Computed values

Me-amd adsorbed on Al/Ru-terminated RuAl(110), Me-amd: N,N'-dimethylacetamidinate / rev-vdW-DF2 / net atoms-in-molecules (AIM) charge of the adsorbate: -0.40 e / work function shift on adsorption at 1 adsorbate per 1.01 nm²: -1.11 eV / highest harmonic vibrational frequency of the adsorbate: 3068 cm⁻¹
SiMe3(NHSiMe3) adsorbed on hydroxylated bixbyite In2O3(111), with 3.4 bridging OH per nm², molecular adsorption, coverage 0.56 nm⁻² / r2SCAN+rVV10 / net QTAIM charge of the adsorbate: -0.02 e / vacuum-level change caused by the adsorbate: 0.15 eV
one more CO adsorbate on an Ir(111) slab preloaded with 7.8 CO per nm², lateral cell area: 1.03 nm² / rev-vdW-DF2 (remark: the layer rearranges into a higher form than its reference, and a lower one may exist) / net atoms-in-molecules (AIM) charge of the adsorbate: -0.12 e / adsorbate-induced work function change: 0.04 eV / highest harmonic vibrational frequency of the adsorbate: 1993 cm⁻¹
AlI adsorbed on the Cl-precovered (7.8 nm⁻²), Al/Ir-terminated IrAl(110) surface, lateral cell area: 1.02 nm² / rev-vdW-DF2 (remark: the layer rearranges into a higher form than its reference, and a lower one may exist) / net atoms-in-molecules (AIM) charge of the adsorbate: 1.46 e / adsorbate-induced work function change: 0.35 eV / highest harmonic vibrational frequency of the adsorbate: 387 cm⁻¹
Rh(CH2CHCHCH2) adsorbed on Rh(100) / rev-vdW-DF2 / net atoms-in-molecules (AIM) charge of the adsorbate: -0.03 e / work function shift on adsorption at 1 adsorbate per 1.16 nm²: -0.74 eV / highest harmonic vibrational frequency of the adsorbate: 3087 cm⁻¹
CH3CH2O adsorbed on Mo(110) precovered with 1.1 PhMe per nm², lateral cell area: 1.75 nm² / rev-vdW-DF2 / net atoms-in-molecules (AIM) charge of the adsorbate: -0.64 e / adsorbate-induced work function change: -0.26 eV / highest harmonic vibrational frequency of the adsorbate: 3007 cm⁻¹
Co(CH2CHCH2)(CO)3 adsorbed on Si-terminated CoSi2(111) precovered with 2.7 N(CH3)2 per nm², 1.49 nm² cell / rev-vdW-DF2 / net atoms-in-molecules (AIM) charge of the adsorbate: -0.08 e / adsorbate-induced work function change: 0.27 eV / highest harmonic vibrational frequency of the adsorbate: 3128 cm⁻¹
CH$_3$CNCH(CH$_2$)CH$_2$ adsorbed on the Al-terminated NiAl(100) surface / rev-vdW-DF2 / net atoms-in-molecules (AIM) charge of the adsorbate: -2.31 e / work function shift on adsorption at 1 adsorbate per 1.0 nm²: -0.55 eV / highest harmonic vibrational frequency of the adsorbate: 3011 cm⁻¹